Calculated properties

optB86b-vdW predicts that Br4KNbO [C2] has a magnetic moment of 0.00 μ_B/atom.